DFT results

Crystal, Space group, System, Theory, Remark, Result, observed
TaCo3, No. 194, "Rh replacing Co, 1 of 18 replaced", DFT-r2SCAN, -, lattice constant a 5.141 Å; lattice constant c 4.136 Å; mean distance from the doped site to its 12 nearest neighbours 2.584 Å; change in volume per atom 1.515 %, -
Cu8GaAl2, No. 2, "(100)-oriented surface, film thickness 7.1 Å", DFT-PBEsol, -, calculated band gap 0.00 eV, -
Mn2NiAl3, No. 123, "(101)-oriented surface, film thickness 8.0 Å", DFT-HSE06, -, density of states within about 0.2 eV of the Fermi level 0.307 states/eV per atom; spin polarisation near the Fermi level 6.23 %; largest spin moment on one atom 4.196 μB, -
In7GaSe5S3, P3m1, "Sb substituting for S (site 3 of 3), 1 in 12", r2SCAN50, doubtful, calculated widest gap near the Fermi level 1.970 eV, -
BaVF6, No. 166, -, MACE-MPA-0+D3(BJ) (machine-learned potential), doubtful: the cell is unstable against strain in DFT, bulk modulus 51 GPa, -
Ba3Hf2MnO9, No. 164, "neutral missing O atom (next to 1 Hf and 1 Mn), supercell size: 30 atoms", r2SCAN+rVV10, -, net spin moment of the cell 8 μB; largest spin moment on one atom 3.368 μB, -
MgZn2O3, No. 164, "(10-10)-oriented surface, film thickness 5.2 Å", MACE-MPA-0 (machine-learned potential), -, surface energy 1.91 J/m², -
Hf2TiS5Se, -, "neutral antisite Se on the S sublattice (site 2 of 5) in a sheet, supercell size: 27 atoms", DFT-r2SCAN, -, height between the outermost atoms 3.163 Å; mean outward shift of the defect site's first shell of neighbours 0.015 Å; largest shift of a host atom 0.022 Å, -
HfNb2Cr2N5, No. 160, -, vdW-DF-cx, -, largest spin moment on one atom 2.438 μB, -
BaTiO3, Amm2, "Ca substituting for Ba, 1 in 8", TM, -, calculated widest gap near the Fermi level 2.373 eV; calculated gap between filled and empty levels 2.373 eV, BaTiO3 (P4mm): band gap 3.3 eV (n-type)
Ti5Ta3C4, No. 160, "neutral missing Ti atom (site 3 of 3), 24-atom supercell, referenced to the pure elements", DFT (LDA), doubtful: it includes the strain energy of another functional's geometry, formation energy 5.05 eV, -
Ba2TiFeO6, No. 225, "Mo replacing Ti, 1 of 4 replaced", DFT-PBEsol, -, density of states within about 0.4 eV of the Fermi level 0.270 states/eV per atom; spin polarisation near the Fermi level 7.45 %; net spin moment of the cell 16.58 μB; largest spin moment on one atom 3.314 μB, -